Q: What does r²SCAN give for CuCd4 (I4/mmm, tetragonal) (at the lattice parameters of Au4Cu)?
A: The mean distance to the nearest neighbour is 2.746 Å and the mean distance from the Cd site to its 12 nearest neighbours is 2.882 Å.

Q: What does r²SCAN give for Au4YMg3 (P4/mmm, tetragonal) (at the lattice parameters of Mg3YPd4)?
A: The mean distance to the nearest neighbour is 2.793 Å and the mean distance from the Au site to its 14 nearest neighbours is 3.011 Å.

Q: What does r²SCAN give for Al4Ru2Ti3Sc3 (I4/mmm, tetragonal) (applied [100]–[001] shear of +6.75%)?
A: The mean distance to the nearest neighbour is 2.655 Å, the shortest distance from Sc to its first shell of neighbours is 2.625 Å and the longest distance from Sc to its first shell of neighbours is 3.425 Å.

Q: What does GGA-PBEsol give for Mn7Co (Fm-3m, cubic) (at the lattice parameters of CoNi7)?
A: The mean distance to the nearest neighbour is 2.449 Å and the mean distance from the Mn site to its 12 nearest neighbours is 2.449 Å.

Task: estimate the HSE result for Mg2MnHgTe4 (P3m1) (on the lattice of Mg2CdHgTe4).
Answer: mean distance to the nearest neighbour 2.814 Å and mean distance from the Mn site to its 4 nearest neighbours 2.798 Å

Q: What does r²SCAN give for OsCa2O6 (P-3, trigonal) (at the lattice parameters of Sr2OsO6)?
A: The mean distance to the nearest neighbour is 1.968 Å and the mean distance from the Ca site to its 12 nearest neighbours is 2.801 Å.

Task: estimate the r²SCAN result for AlPd2V (Fm-3m, cubic) (at the lattice parameters of VNi2Al).
Answer: mean distance to the nearest neighbour 2.489 Å and mean distance from the Pd site to its 8 nearest neighbours 2.489 Å

Q: What does r²SCAN give for Al3P2Bi (P-4m2) (on the lattice of Al3P2Sb)?
A: The mean distance to the nearest neighbour is 2.454 Å and the mean distance from the Bi site to its 4 nearest neighbours is 2.641 Å.

Q: What does r²SCAN give for SnGe2S6 (C2/c, monoclinic) (at the lattice parameters of SnGe2Se6)?
A: The mean distance to the nearest neighbour is 2.262 Å and the mean distance from the S site to its 2 nearest neighbours is 2.313 Å.

Q: What does r²SCAN give for CaMgO2 (R-3m, rhombohedral) (at the lattice parameters of MgCdO2)?
A: The mean distance to the nearest neighbour is 2.200 Å and the mean distance from the Ca site to its 6 nearest neighbours is 2.316 Å.

Q: What does GGA-PBEsol give for Y3InN (Pm-3m) (on the lattice of Sc3InN)?
A: The mean distance to the nearest neighbour is 2.391 Å and the mean distance from the Y site to its 2 nearest neighbours is 2.208 Å.

Task: estimate the r²SCAN result for RhZrHf2 (P4/mmm, tetragonal) (under uniaxial strain of +1.6% in the [110] direction, other dimensions fixed).
Answer: mean distance to the nearest neighbour 2.889 Å, shortest distance from Zr to its first shell of neighbours 3.116 Å and longest distance from Zr to its first shell of neighbours 3.677 Å

Q: What does r²SCAN give for Ge7Si (Cm, monoclinic) (applied [100]–[010] shear of +2.25%)?
A: The mean distance to the nearest neighbour is 2.426 Å, the shortest distance from Ge to its first shell of neighbours is 2.403 Å and the longest distance from Ge to its first shell of neighbours is 2.465 Å.

Q: What does r²SCAN give for AlZnTa2 (Amm2, orthorhombic) (biaxially strained by +3% in the (001) plane, cell otherwise fixed)?
A: The mean distance to the nearest neighbour is 2.654 Å, the shortest distance from Ta to its first shell of neighbours is 2.750 Å and the longest distance from Ta to its first shell of neighbours is 3.088 Å.

Task: estimate the HSE result for AuBa2As (Fm-3m, cubic) (at the lattice parameters of Ba2AuSb).
Answer: mean distance to the nearest neighbour 3.584 Å and mean distance from the As site to its 8 nearest neighbours 3.584 Å

Task: estimate the HSE result for Na2K4PAs (P-6m2, hexagonal) (at the lattice parameters of K4Na2PSb).
Answer: mean distance to the nearest neighbour 3.313 Å and mean distance from the As site to its 3 nearest neighbours 3.138 Å

Task: estimate the r²SCAN result for V4GaSnC2 (P-6m2) (on the lattice of V4GaGeC2).
Answer: mean distance to the nearest neighbour 2.170 Å and mean distance from the Sn site to its 12 nearest neighbours 2.852 Å

Q: What does r²SCAN give for Mg5SeTe4 (I-4m2, tetragonal) (at the lattice parameters of Mg5STe4)?
A: The mean distance to the nearest neighbour is 2.712 Å and the mean distance from the Se site to its 4 nearest neighbours is 2.597 Å.

Task: estimate the r²SCAN result for Zn3AuNi2 (P4/mmm, tetragonal) (at the lattice parameters of Ni2AuCu3).
Answer: mean distance to the nearest neighbour 2.467 Å and mean distance from the Zn site to its first shell of neighbours 2.636 Å

Q: What does r2SCAN+rVV10 give for NiPSe (P3m1, trigonal) (at the lattice parameters of NiPTe)?
A: The mean distance to the nearest neighbour is 2.329 Å and the mean distance from the Se site to its 3 nearest neighbours is 2.415 Å.

Task: estimate the HSE result for CaAg2S2 (I41/amd) (on the lattice of SrAg2S2).
Answer: mean distance to the nearest neighbour 2.519 Å and mean distance from the Ca site to its 6 nearest neighbours 3.043 Å

Q: What does r²SCAN give for IrRu3 (Pmm2, orthorhombic) (at the lattice parameters of Ru3Ni)?
A: The mean distance to the nearest neighbour is 2.588 Å and the mean distance from the Ir site to its 12 nearest neighbours is 2.631 Å.

Task: estimate the r²SCAN result for Bi2ZrCa (R-3m, rhombohedral) (under uniaxial strain of +2.4% in the [1-100] direction, other dimensions fixed).
Answer: mean distance to the nearest neighbour 3.077 Å, shortest distance from Bi to its first shell of neighbours 3.029 Å and longest distance from Bi to its first shell of neighbours 3.262 Å

Q: What does r²SCAN give for GaSb2BAs4 (P3m1, trigonal) (at the lattice parameters of GaAl2BAs4)?
A: The mean distance to the nearest neighbour is 2.320 Å and the mean distance from the Sb site to its 4 nearest neighbours is 2.585 Å.

Task: estimate the r²SCAN result for RuIrLa4Ca4 (I4/mmm, tetragonal) (biaxially strained by +1% in the (001) plane, cell otherwise fixed).
Answer: mean distance to the nearest neighbour 3.052 Å, shortest distance from Ru to its first shell of neighbours 2.772 Å and longest distance from Ru to its first shell of neighbours 2.983 Å

Task: estimate the HSE result for rock salt CdS (Fm-3m, cubic) (under uniaxial strain of +4.5% in the [001] direction, other dimensions fixed).
Answer: mean distance to the nearest neighbour 2.727 Å, shortest distance from S to its first shell of neighbours 2.727 Å and longest distance from S to its first shell of neighbours 2.849 Å

Q: What does r2SCAN+D3(BJ) give for Sn3S2Se2Te2 (P3m1, trigonal) (at the lattice parameters of Pt3S2Se2Te2)?
A: The mean distance to the nearest neighbour is 2.648 Å and the mean distance from the Sn site to its 6 nearest neighbours is 2.673 Å.

Task: estimate the r²SCAN result for Ti2Al (P63/mmc) (on the lattice of Ti2Sn).
Answer: mean distance to the nearest neighbour 2.759 Å and mean distance from the Al site to its 11 nearest neighbours 2.933 Å

Q: What does HSE give for TiHfMg2N4 (P2/m, monoclinic) (under uniaxial strain of +1.5% in the [001] direction, other dimensions fixed)?
A: The mean distance to the nearest neighbour is 2.153 Å, the shortest distance from Mg to its first shell of neighbours is 2.220 Å and the longest distance from Mg to its first shell of neighbours is 2.288 Å.

Task: estimate the HSE result for Te (P3121, trigonal) (applied [0001]–[1-100] shear of +3%).
Answer: mean distance to the nearest neighbour 2.793 Å, shortest distance from Te to its first shell of neighbours 2.793 Å and longest distance from Te to its first shell of neighbours 2.794 Å

Q: What does r2SCAN+D3(BJ) give for Sn3TiSe8 (P2/m, monoclinic) (under uniaxial strain of +3.6% in the [100] direction, other dimensions fixed)?
A: The mean distance to the nearest neighbour is 2.664 Å, the shortest distance from Se to its first shell of neighbours is 2.591 Å and the longest distance from Se to its first shell of neighbours is 2.791 Å.

Task: estimate the r²SCAN result for wurtzite InSb (P63mc) (+4.5% shear strain between [0001] and [1-100]).
Answer: mean distance to the nearest neighbour 2.828 Å, shortest distance from Sb to its first shell of neighbours 2.826 Å and longest distance from Sb to its first shell of neighbours 2.850 Å